DFT results

Calculations on monoclinic Sr3Cu2Sn4 in C2/m with BEEF-vdW yield a near-Fermi-level density of states (DOS, window half-width ≈ 0.2 eV) of 0.497 states/eV per atom.